DFT results

Ni2PtCoW2 in P4mm | PBEsol | volume 12.9 A^3/atom
Pt7Ti in I4/mmm, +1% biaxial strain parallel to (001) | EAM (force field) | volume 15.3 A^3/atom